DFT results

With PBEsol, we obtain for O6 Pb1 Sr1 Te1 (P312, No. 149) an elastic-constant Debye temperature TD of 332.8 K.

Calculations on Al1 In1 O3 (P21/m, No. 11) with LDA yield an elastic-constant Debye temperature TD of 515.7 K.

Calculations on In3NP2 (Imm2) with PBEsol yield an elastic-constant Debye temperature TD of 306.6 K.

With PBEsol, we obtain for Li2 S3 Si1 (Cc, No. 9) an elastic-constant Debye temperature TD of 351.4 K.

With HSE06, we obtain for Cu1 Ru4 Ta3 (Pmmm, No. 47) an elastic-constant Debye temperature TD of 385.1 K.

Calculations on BaMg2Sb2 (Fddd) with r²SCAN yield an elastic-constant Debye temperature TD of 216.3 K.

Calculations on O4 Sc1 Ta1 (C2/m, No. 12) with PBEsol yield an elastic-constant Debye temperature TD of 429.0 K.

With HSE06, we obtain for Ga1 O4 V1 (I41/a, No. 88) (remark: doubtful: it relaxed to a cell whose proportions differ from the given one's by over 8%) an elastic-constant Debye temperature TD of 358.4 K.

Calculations on Ge3 Si3 Sn2 (Amm2, No. 38) with PBEsol yield an elastic-constant Debye temperature TD of 344.9 K.

With PBEsol, we obtain for ZrHfZn (I4mm) an elastic-constant Debye temperature TD of 278.1 K.

Calculations on Rb2 S1 Sb2 Se2 Te1 (P1, No. 1) with PET-OMAD-S (machine-learned potential) yield an elastic-constant Debye temperature TD of 120.0 K.

With PBEsol, we obtain for Ag1 Cu1 Mo5 Ti1 (Pmm2, No. 25) an elastic-constant Debye temperature TD of 385.3 K.